First-principles data

crystal & case & method & result \\
\hline
one Si atom on free-standing monolayer h-BN with a 21.8° tilt boundary of pentagons and heptagons, with B-B bonds & the relaxed defect's two sides differ, and one is called the upper, where it lands from above & r²SCAN+rVV10 & guest height above the sheet's central plane 2.15 Å; AIM atomic charge q(Si) 0.90 e; Si magnetic moment integrated in the PAW sphere 0.00 μ_B; minimum Si(guest)–B(sheet) distance 2.00 Å; max. atomic displacement (sheet) 0.53 Å; total m_spin 0.00 μ_B \\
isolated Nb atom on defective free-standing ML 1H-MoTe2 (one V_Te, upper Te sublayer) & at its deepest site & r²SCAN+rVV10 & z − z_mid, with z_mid the mid-plane of the sheet 1.14 Å; Bader partial charge of niobium 0.86 e; atomic moment of niobium by Hirshfeld analysis 0.04 μ_B; N↑ − N↓ 1 μ_B; d_min(Nb–Mo) 2.55 Å; d_min(Nb–Te) 2.83 Å \\